trigonal Zr3S2Se4 (space group No. 164) was studied in HSE06, where its computed minimum direct energy gap equals 1.551 eV. Within HSE06, SrYScTe4 (space group P2/m) (+2.4% biaxial strain in the (001) plane) is found to have a computed minimum direct energy gap of 1.415 eV, a strain energy per atom of 8.464 meV atom⁻¹ and an average of the two in-plane principal stresses (tension taken as positive) of 1.530 GPa. Within optB88-vdW, monoclinic MgBeCd4Se2Te4 (space group No. 5) (+1% uniaxial strain parallel to [010]) is found to have a computed minimum direct energy gap of 0.821 eV. In experiments on ZnGeN2 (Pna21), the band gap is 3.4 eV (photoluminescence). orthorhombic zinc germanium dinitride (space group No. 33) was studied in HSE06, where its computed minimum direct energy gap equals 3.257 eV.